Simulation summary

Task: estimate the DFT-r2SCAN result for a C-for-B substitution (C_B) (site 2 of 2) in Co5NiB2 (No. 31) (substituted fraction x = 1/8) (remark: doubtful).
Answer: substitutional energy 1.32 eV

Q: What does DFT-PBEsol give for the NbP2(010) surface (No. 12) (9.7 Å thick film)?
A: The electron work function is 4.47 eV.

Q: What does optB88-vdW give for an O-for-F substitution (O_F) (site 2 of 2) in RbAgF3 (No. 140) (x_O = 16.7%)?
A: The density of states within about 0.4 eV of the Fermi energy is 0.359 states/eV per atom.

Q: What does r2SCAN-L give for AsP5 (Cm)?
A: The calculated band gap Eg is 0.40 eV.

Q: What does DFT-PBEsol give for Mg4IrRh3 (No. 166)?
A: The density of states within about 0.2 eV of the Fermi energy is 0.773 states/eV per atom, the GH is 63.85 GPa, the VRH-averaged elastic modulus E is 165.4 GPa, the C11 is 236.0 GPa, the C12 is 92.60 GPa and the C13 is 75.29 GPa.

Q: What does r2SCAN+rVV10 give for a 2D slab of H3OBr (No. 160) (layer count 2)?
A: The CBM effective mass is 0.47 m0.

Q: What does DFT-r2SCAN give for the ZrSnTe4(110) surface (No. 74) (8.4 Å thick film)?
A: The ionization potential (IP) is 5.53 eV.

Task: estimate the DFT-r2SCAN result for Al substituting for Pd (site 1 of 4) in Pd20Te7 (R-3) (1 in 20).
Answer: density of states within about 0.4 eV of the Fermi energy 0.410 states/eV per atom